DFT results

Q: What does r²SCAN give for the recoil ejection of P from the surface of bare InP(110) (kick 25° from the outward normal at a random open azimuth to the P atom, which has 3 P-In bonds to the surface and lies 0.01 Å below the highest atom, 1.47 nm² cell at 0 K)?
A: The mean length of its P-In bonds to the surface (before the kick) is 2.53 Å, the Bader charge of the kicked P (before the kick) is -0.80 e and the mean Bader charge of the In bonded to it (before the kick) is 0.86 e.